PBEsol ΔSCF on r²SCAN+rVV10 geometries predicts that a Cl atom (in BCl2; bonded to B; one of 2 alike) of the adsorbed product of the step O-H* + BCl3 → O-BCl2* + HCl on amorphous SiO$_2$ with 4.1 OH groups/nm² (adsorption density 0.69 nm⁻²) (remark: its lab check passed, but had no case like this; one small patch, and a learned potential made the glass; the surface is metastable, as it has a lower form; the product may have lower forms) has a binding energy E$_b$ of the chlorine 2p3/2 level with respect to the vacuum level of the surface without adsorbates (calibrated to one measured line) of 206.08 eV.